First-principles data

We ran transition-state theory on optB88-vdW//r²SCAN+rVV10 on tricarbonyl(cycloheptatriene)molybdenum adsorbed on a full inhibitor layer of butanal (bound by butanal → C4H7O* + ½ H2; 4.0 per nm²), less one molecule per cell, on bare W(110) (1.48 nm² cell, gas at 10 Pa) (remark: not checked against measurements; the adsorbed molecule has taken so much charge that it has all but reacted; the inhibitors move aside, over an unknown barrier; with estimated vibrations) and found that its log10 of the fractional coverage of physisorbed or chemisorbed intact molecules in equilibrium with the gas at 250 °C, not counting reactions is 0.0.

We ran transition-state theory on optB88-vdW//r²SCAN+rVV10 on H2 adsorbed on Si(100)-(2×1), with one H on each dimer atom, carrying the product of Si-H* + Ru(dmpd)2 → Si-Ru(dmpd)* + Hdmpd (with further changes of bonds) (in-plane cell area 1.18 nm², pressure of the gas 10 Pa) (remark: not checked against measurements; includes a rearrangement of the surface; the precursor's own reaction is doubtful) and found that its log10 of the fractional coverage of physisorbed or chemisorbed intact molecules in equilibrium with the gas at 250 °C, not counting reactions is -10.2.

We ran transition-state theory on r²SCAN+rVV10 on dicarbonyl(cyclopentadienyl)(ethyl)ruthenium adsorbed on a full inhibitor layer of aniline (bound by aniline → C6H6N* + ½ H2; 5.4 per nm²), less one molecule per cell, on clean Cu(111) (in-plane cell area 1.48 nm², pressure of the gas 10 Pa) (remark: not checked against measurements; with estimated vibrations) and found that its log10 of the fractional coverage of physisorbed or chemisorbed intact molecules in equilibrium with the gas at 250 °C, not counting reactions is -9.4.

When SiH3(NSi2H6) adsorbed on a full inhibitor layer of aniline (bound by aniline → C6H6N* + ½ H2; 4.5 per nm²), less one molecule per cell, on clean (100)-oriented TiN surface (in-plane cell area 1.78 nm², pressure of the gas 10 Pa) is calculated with transition-state theory on optB88-vdW//r²SCAN+rVV10 (remark: not checked against measurements; with estimated vibrations), the log10 of the fractional coverage of physisorbed or chemisorbed intact molecules in equilibrium with the gas at 250 °C, not counting reactions is -4.7.

We ran transition-state theory on rev-vdW-DF2//r²SCAN+rVV10 on H2O adsorbed on a full inhibitor layer of 3-hexyne (bound by hexyne + H* → C6H11*; 2.8 per nm²) on native oxide of Co metal (wurtzite CoO(0001) model, 5.7 bridging OH groups per nm²) (in-plane cell area 1.40 nm², pressure of the gas 10 Pa) (remark: r2SCAN+rVV10 missed its lab check on layers' densities and losses; includes a rearrangement of the surface; this method nearly closes the oxide's gap) and found that its log10 of the fractional coverage of physisorbed or chemisorbed intact molecules in equilibrium with the gas at 250 °C, not counting reactions is -6.4.

We ran transition-state theory on optB88-vdW//r²SCAN+rVV10 on tricarbonyl(trimethylenemethane)ruthenium adsorbed on a full inhibitor layer of pinacolborane (bound by HBpin → BC6H12O2* + ½ H2; 2.5 per nm²) on clean Ru(0001) (in-plane cell area 1.57 nm², pressure of the gas 10 Pa) (remark: not checked against measurements; with estimated vibrations) and found that its log10 of the fractional coverage of physisorbed or chemisorbed intact molecules in equilibrium with the gas at 250 °C, not counting reactions is -9.3.

When tetraisopropoxohafnium adsorbed on a full inhibitor layer of aniline (bound by aniline + OH* → C6H6N* + H2O; 4.2 per nm²), less one molecule per cell, on a-HfO2 (6.7 OH/nm²) (in-plane cell area 1.19 nm², pressure of the gas 10 Pa) is calculated with transition-state theory on HSE06-D3(BJ)//r²SCAN+rVV10 (remark: not checked against measurements; crowded by its periodic images; one patch of a glass that a learned potential made; with estimated vibrations), the log10 of the fractional coverage of physisorbed or chemisorbed intact molecules in equilibrium with the gas at 250 °C, not counting reactions is -5.8.

When tricarbonyl(trimethylenemethane)ruthenium adsorbed on a full inhibitor layer of phenol (bound by phenol → C6H5O* + H*; 1.7 per nm²) on a-Si3N4 with 4.3 NH2/nm² and 4.3 NH/nm² (in-plane cell area 1.16 nm², pressure of the gas 10 Pa) is calculated with transition-state theory on rev-vdW-DF2//r²SCAN+rVV10 (remark: not checked against measurements; one patch of a glass that a learned potential made; the slab has a lower form; with estimated vibrations), the log10 of the fractional coverage of physisorbed or chemisorbed intact molecules in equilibrium with the gas at 250 °C, not counting reactions is -8.3.